DFT results

At the optB86b-vdW level, a stack of 3 MoS2 monolayers arranged AbA, BcB, CaC from bottom to top (stacking sequence read from the bottom up, capital letters denote anions) (remark: not checked against measurements) shows a lattice constant (fixed at the monolayer value) of 3.161 Å, an interlayer adhesion energy per interface of 25.18 meV Å⁻², a dipole potential step (upper vacuum relative to lower vacuum) of -118.2 mV and an out-of-plane 2D polarisation (positive upwards) of -1.047 pC/m.
According to LDA, a parallel bilayer of InSe sliding from AbbA BccB to AbbA CaaC stacking (under a vertical pressure of 4 GPa, sites lettered from the bottom, anions in capitals) (remark: not checked against measurements) has a lattice constant (fixed at the monolayer value) of 3.951 Å, a change in electrostatic potential difference across the slab (vacuum above minus vacuum below) of 46.8 mV, a reversible 2D polarisation P⊥ (half the absolute change in perpendicular dipole moment per unit area) of 0.207 pC/m, a barrier to relative in-plane translation of the layers of 69.90 meV per unit cell, an energy barrier per unit area for interlayer sliding of 5.170 meV Å⁻² and a maximum interlayer shear stress of 1136 MPa.
According to optB86b-vdW, the AbA BcB AbA CaC AcA polytype of 5-layer WS2 (stacking sequence read from the bottom up, capital letters denote anions) (remark: not checked against measurements) has a lattice constant (fixed at the monolayer value) of 3.168 Å, an interlayer adhesion energy per interface of 25.18 meV Å⁻², a dipole potential step (upper vacuum relative to lower vacuum) of 57.7 mV and an out-of-plane 2D polarisation (positive upwards) of 0.511 pC/m.
According to LDA, a 4-layer stack of BN in Ab Ca Ab Bc stacking (stacking sequence read from the bottom up, capital letters denote anions) (remark: not checked against measurements) has a lattice constant (fixed at the monolayer value) of 2.489 Å, a dipole potential step (upper vacuum relative to lower vacuum) of 147.3 mV and an out-of-plane 2D polarisation (positive upwards) of 1.304 pC/m.